DFT results

amorphous 1:4:1 indium-gallium-zinc oxide, O atom (bonded to 2 Ga and 2 Zn at 1.87 to 2.23 Å), defect-free, quenched sample 6
functional: r2SCAN
remark: such values missed their lab check; a learned potential made the glass
C_Q (e²qQ/h) of ¹⁷O: 4.10 MHz
asymmetry ηQ of the quadrupole coupling tensor: 0.40

amorphous Ga-Zn mixed oxide with a molar Ga-to-Zn ratio of 1:1, O atom (bonded to 2 Ga and 1 Zn; 3.76 Å from the defect) at interstitial H (charge +1; as a hydroxyl; nearest metals Ga at 2.4 Å, Ga at 2.5 Å, Zn at 2.8 Å, Zn at 2.8 Å and Ga at 3.0 Å)
functional: r2SCAN
remark: such values missed their lab check; a learned potential made the glass
C_Q (e²qQ/h) of ¹⁷O: 6.16 MHz
asymmetry ηQ of the quadrupole coupling tensor: 0.30

amorphous In-Ga oxide (In:Ga = 1:5), O atom (bonded to 3 Ga at 1.83 to 1.95 Å) (the highest in coupling of 3 such), defect-free, quenched sample 7
functional: HSE06 on r2SCAN geometries
remark: such values missed their lab check; a learned potential made the glass; the sign means little, as η is near 1
C_Q (e²qQ/h) of ¹⁷O: 5.89 MHz

amorphous Ga-Zn mixed oxide with a molar Ga-to-Zn ratio of 2:1, O atom (bonded to 2 Ga and 1 Zn; 3.08 Å from the defect) at an O vacancy (charge 0; the missing O was bonded to 3 Ga; nearest metals Ga at 1.4 Å, Ga at 1.9 Å, Ga at 2.7 Å, Zn at 3.2 Å and Ga at 3.5 Å)
functional: LAK on r2SCAN geometries
remark: such values missed their lab check; a learned potential made the glass
C_Q (e²qQ/h) of ¹⁷O: 4.81 MHz

amorphous 3:2:1 indium-gallium-zinc oxide, O atom (bonded to 1 In, 2 Ga and 1 Zn; 2.81 Å from the defect) at interstitial H (charge -1; as H on metal; nearest metals In at 1.8 Å, Zn at 2.1 Å, Ga at 2.7 Å, Zn at 3.1 Å and Ga at 3.5 Å)
functional: r2SCAN
remark: such values missed their lab check; a learned potential made the glass; usually not the lowest form at this charge
C_Q (e²qQ/h) of ¹⁷O: -2.99 MHz
asymmetry ηQ of the quadrupole coupling tensor: 0.69

InGaZnO₄ quenched into the amorphous state at 3 K ps⁻¹, O atom (bonded to 1 In, 1 Ga and 2 Zn; 3.85 Å from the defect) at interstitial H (charge +1; as a hydroxyl; nearest metals Ga at 2.4 Å, Zn at 2.5 Å, In at 2.9 Å, Zn at 3.0 Å and Ga at 3.3 Å)
functional: r2SCAN
remark: such values missed their lab check; a learned potential made the glass
C_Q (e²qQ/h) of ¹⁷O: -3.54 MHz
asymmetry ηQ of the quadrupole coupling tensor: 0.78

amorphous In-Ga oxide (In:Ga = 1:1), O atom (bonded to 1 In and 3 Ga; 2.87 Å from the defect) at an O vacancy (charge 0; the missing O was bonded to 2 In and 2 Ga; nearest metals In at 2.0 Å, Ga at 2.0 Å, Ga at 2.4 Å, In at 2.9 Å and In at 3.4 Å)
functional: HSE06 on r2SCAN geometries
remark: such values missed their lab check; a learned potential made the glass
C_Q (e²qQ/h) of ¹⁷O: 2.42 MHz

amorphous In-Ga mixed oxide with a molar In-to-Ga ratio of 2:1, O atom (bonded to 2 In and 2 Ga; 3.91 Å from the defect) at an O vacancy (charge +2; the missing O was bonded to 3 In; nearest metals In at 2.2 Å, In at 2.3 Å, In at 2.5 Å, In at 3.4 Å and In at 3.4 Å)
functional: LAK on r2SCAN geometries
remark: such values missed their lab check; a learned potential made the glass
C_Q (e²qQ/h) of ¹⁷O: -1.39 MHz

amorphous Ga-Zn mixed oxide with a molar Ga-to-Zn ratio of 1:2, O atom (bonded to 1 Ga and 3 Zn at 1.88 to 2.06 Å), defect-free, quenched sample 6
functional: HSE06 on r2SCAN geometries
remark: such values missed their lab check; a learned potential made the glass
C_Q (e²qQ/h) of ¹⁷O: -2.13 MHz

amorphous In-Zn mixed oxide with a molar In-to-Zn ratio of 5:1, O atom (bonded to 2 In and 2 Zn; 2.66 Å from the defect) at interstitial H (charge -1; as H on metal; nearest metals In at 1.9 Å, In at 2.0 Å, In at 2.9 Å, Zn at 3.1 Å and Zn at 3.4 Å)
functional: HSE06 on r2SCAN geometries
remark: such values missed their lab check; a learned potential made the glass; usually not the lowest form at this charge
C_Q (e²qQ/h) of ¹⁷O: -1.92 MHz

amorphous In-Ga mixed oxide with a molar In-to-Ga ratio of 1:2, O atom (bonded to 3 Ga; 2.99 Å from the defect) at interstitial H (charge +1; as a hydroxyl; nearest metals Ga at 2.3 Å, In at 2.7 Å, Ga at 3.1 Å, In at 3.3 Å and Ga at 3.3 Å)
functional: r2SCAN
remark: such values missed their lab check; a learned potential made the glass
C_Q (e²qQ/h) of ¹⁷O: 5.65 MHz
asymmetry ηQ of the quadrupole coupling tensor: 0.55

amorphous Ga-Zn mixed oxide with a molar Ga-to-Zn ratio of 1:5, O atom (bonded to 2 Ga and 2 Zn at 1.89 to 2.12 Å), defect-free, quenched sample 3
functional: HSE06 on r2SCAN geometries
remark: such values missed their lab check; a learned potential made the glass; the sign means little, as η is near 1
C_Q (e²qQ/h) of ¹⁷O: 2.30 MHz

amorphous 2:1:3 indium-gallium-zinc oxide, O atom (bonded to 1 Ga and 3 Zn at 1.86 to 2.09 Å), defect-free, quenched sample 4
functional: r2SCAN
remark: such values missed their lab check; a learned potential made the glass
C_Q (e²qQ/h) of ¹⁷O: -1.94 MHz
asymmetry ηQ of the quadrupole coupling tensor: 0.13

amorphous 2:3:1 indium-gallium-zinc oxide, O atom (bonded to 1 In, 1 Ga and 2 Zn; 3.37 Å from the defect) at an O vacancy holding one H (charge +1; as H on metal; the missing O was bonded to 1 In, 1 Ga and 1 Zn; nearest metals In at 1.7 Å, Zn at 2.1 Å, Ga at 2.4 Å, In at 3.2 Å and In at 3.4 Å)
functional: LAK on r2SCAN geometries
remark: such values missed their lab check; a learned potential made the glass; includes a lasting rearrangement of the glass; the sign means little, as η is near 1
C_Q (e²qQ/h) of ¹⁷O: -2.03 MHz

amorphous 3:1:1 indium-gallium-zinc oxide, O atom (bonded to 2 In and 1 Ga; 2.73 Å from the defect) at interstitial H (charge -1; as a hydroxyl; nearest metals Zn at 2.5 Å, Ga at 2.7 Å, In at 2.7 Å, Zn at 2.7 Å and In at 2.9 Å)
functional: HSE06 on r2SCAN geometries
remark: such values missed their lab check; a learned potential made the glass; it may ionize in a larger cell; metals trap two of the electrons, and in HSE06 such forms are almost never as stable as charge +1
C_Q (e²qQ/h) of ¹⁷O: 2.01 MHz

amorphous 1:3:6 indium-gallium-zinc oxide, O atom (bonded to 4 Zn; 3.08 Å from the defect) at interstitial H (charge -1; as a hydroxyl; nearest metals Zn at 2.4 Å, Ga at 2.4 Å, Zn at 2.5 Å, Zn at 2.6 Å and Ga at 2.6 Å)
functional: HSE06 on r2SCAN geometries
remark: such values missed their lab check; a learned potential made the glass; metals trap two of the electrons, and in HSE06 such forms are almost never as stable as charge +1; includes a lasting rearrangement of the glass
C_Q (e²qQ/h) of ¹⁷O: 4.03 MHz

amorphous 10:1:1 indium-gallium-zinc oxide, O atom (bonded to 4 In at 2.12 to 2.27 Å) (the lower in coupling of 2 such), defect-free, quenched sample 7
functional: r2SCAN
remark: such values missed their lab check; a learned potential made the glass
C_Q (e²qQ/h) of ¹⁷O: -2.76 MHz
asymmetry ηQ of the quadrupole coupling tensor: 0.71

amorphous In-Zn mixed oxide with a molar In-to-Zn ratio of 1:1, O atom (bonded to 4 In; 2.96 Å from the defect) at an O vacancy (charge 0; the missing O was bonded to 2 In and 2 Zn; nearest metals In at 1.7 Å, In at 2.0 Å, Zn at 2.1 Å, Zn at 2.5 Å and In at 3.6 Å)
functional: r2SCAN
remark: such values missed their lab check; a learned potential made the glass
C_Q (e²qQ/h) of ¹⁷O: 1.57 MHz
asymmetry ηQ of the quadrupole coupling tensor: 0.56

amorphous form of Ga₂O₃, O atom (bonded to 3 Ga; 3.10 Å from the defect) at interstitial H (charge +1; as a hydroxyl; nearest metals Ga at 2.4 Å, Ga at 2.4 Å, Ga at 2.8 Å, Ga at 3.0 Å and Ga at 3.3 Å)
functional: HSE06 on r2SCAN geometries
remark: such values missed their lab check; a learned potential made the glass
C_Q (e²qQ/h) of ¹⁷O: 5.71 MHz

amorphous Ga-Zn mixed oxide with a molar Ga-to-Zn ratio of 5:1, O atom (bonded to 3 Ga; 2.60 Å from the defect) at an O vacancy with one H 3.9 Å away (charge -1; as H on metal; the missing O was bonded to 2 Ga and 2 Zn; the metals nearest to the vacant site are Ga at 1.4 Å, Ga at 1.7 Å, Ga at 2.1 Å, Ga at 3.0 Å and Ga at 3.6 Å)
functional: HSE06 on r2SCAN geometries
remark: such values missed their lab check; a learned potential made the glass; metals trap two of the electrons; the sign means little, as η is near 1
C_Q (e²qQ/h) of ¹⁷O: 5.07 MHz

amorphous 1:1:2 indium-gallium-zinc oxide, O atom (bonded to 1 Ga and 2 Zn at 1.82 to 1.94 Å), defect-free, quenched sample 7
functional: r2SCAN
remark: such values missed their lab check; a learned potential made the glass
C_Q (e²qQ/h) of ¹⁷O: 5.44 MHz
asymmetry ηQ of the quadrupole coupling tensor: 0.51

amorphous In-Ga-Zn oxide (In:Ga:Zn = 4:1:1), O atom (bonded to 1 In, 1 Ga and 1 Zn at 1.88 to 2.12 Å), defect-free, quenched sample 7
functional: r2SCAN
remark: such values missed their lab check; a learned potential made the glass
C_Q (e²qQ/h) of ¹⁷O: 3.37 MHz
asymmetry ηQ of the quadrupole coupling tensor: 0.25

amorphous 1:3:2 indium-gallium-zinc oxide, O atom (bonded to 2 Ga and 1 Zn; 2.82 Å from the defect) at interstitial H (charge +1; as a hydroxyl; nearest metals Ga at 2.3 Å, Zn at 2.4 Å, Zn at 2.4 Å, Ga at 2.7 Å and Zn at 2.7 Å)
functional: r2SCAN
remark: such values missed their lab check; a learned potential made the glass
C_Q (e²qQ/h) of ¹⁷O: 4.22 MHz
asymmetry ηQ of the quadrupole coupling tensor: 0.28

amorphous 1:2:1 indium-gallium-zinc oxide, O atom (bonded to 1 In and 3 Zn; 3.52 Å from the defect) at an O vacancy (charge 0; the missing O was bonded to 2 In, 1 Ga and 1 Zn; nearest metals Zn at 1.7 Å, In at 2.1 Å, In at 2.1 Å, Ga at 2.5 Å and In at 3.3 Å)
functional: LAK on r2SCAN geometries
remark: such values missed their lab check; a learned potential made the glass
C_Q (e²qQ/h) of ¹⁷O: 2.34 MHz

amorphous 2:1:2 indium-gallium-zinc oxide, O atom (bonded to 3 In and 1 Zn; 2.99 Å from the defect) at interstitial H (charge -1; as a hydroxyl; nearest metals Zn at 2.4 Å, In at 2.5 Å, Zn at 2.7 Å, In at 2.9 Å and In at 3.0 Å)
functional: LAK on r2SCAN geometries
remark: such values missed their lab check; a learned potential made the glass; it may ionize in a larger cell; metals trap two of the electrons, and in HSE06 such forms are almost never as stable as charge +1
C_Q (e²qQ/h) of ¹⁷O: 1.61 MHz

amorphous In-Zn mixed oxide with a molar In-to-Zn ratio of 1:2, O atom (bonded to 1 In and 2 Zn; 2.98 Å from the defect) at interstitial H (charge -1; as H on metal; nearest metals Zn at 1.8 Å, In at 1.9 Å, In at 2.3 Å, Zn at 2.8 Å and Zn at 3.2 Å)
functional: HSE06 on r2SCAN geometries
remark: such values missed their lab check; a learned potential made the glass; usually not the lowest form at this charge; includes a lasting rearrangement of the glass
C_Q (e²qQ/h) of ¹⁷O: 4.36 MHz

amorphous In-Zn mixed oxide with a molar In-to-Zn ratio of 2:1, O atom (neighbours Zn at 1.91 Å (which has 5 O), Zn at 1.96 Å (4 O), In at 2.12 Å (5 O); 2.52 Å from the defect) at interstitial H (charge -1; as H on metal; nearest metals Zn at 1.8 Å, In at 1.9 Å, Zn at 2.3 Å, Zn at 2.9 Å and In at 3.5 Å)
functional: HSE06 on r2SCAN geometries
remark: such values missed their lab check; a learned potential made the glass; usually not the lowest form at this charge
C_Q (e²qQ/h) of ¹⁷O: 2.84 MHz
asymmetry ηQ of the quadrupole coupling tensor: 0.52